1. monoclinic hafnium(IV) oxide, Ca on the Hf site paired with a vacant O site (Ca_Hf–Va_O): HSE06 E_bind (EF at midgap, positive if bound) 1.69 eV, E_bind (EF at the CBM, positive if bound) -0.31 eV
2. HfZrO4 (Pc), Sr on Hf's site next to Ta on Hf's site, an ordered alloy: HSE06 (remark: some electrons of Sr_Hf–Ta_Hf(-5) may be the host's own; Sr_Hf–Ta_Hf(-5) may not be converged; some electrons of Ta_Hf(-3) may be the host's own) E_bind ((Sr_Hf–Ta_Hf)^-5 from Sr_Hf^-2 + Ta_Hf^-3, positive if bound) -0.62 eV
3. alpha-quartz silicon(IV) oxide, N on the O site paired with S on the O site (N_O–S_O): r2SCAN (remark: the host may rearrange around N_O–S_O(+2)) E_bind ((N_O–S_O)^+2 from N_O^+1 + S_O^+1, positive if bound) 1.41 eV
4. monoclinic zirconium(IV) oxide, C on the O site paired with La on the Zr site (C_O–La_Zr): r2SCAN E_bind ((C_O–La_Zr)^0 from C_O^+1 + La_Zr^-1, positive if bound) 0.77 eV, E_bind ((C_O–La_Zr)^-1 from C_O^0 + La_Zr^-1, positive if bound) 0.69 eV, E_bind ((C_O–La_Zr)^-3 from C_O^-2 + La_Zr^-1, positive if bound) -0.80 eV
5. α-Al2O3 (R-3c), Cl on O's site next to Mg on Al's site: HSE06 E_bind ((Cl_O–Mg_Al)^+2 from Cl_O^+1 + Mg_Al^+1, positive if bound) 1.00 eV, E_bind ((Cl_O–Mg_Al)^0 from Cl_O^+1 + Mg_Al^-1, positive if bound) 0.78 eV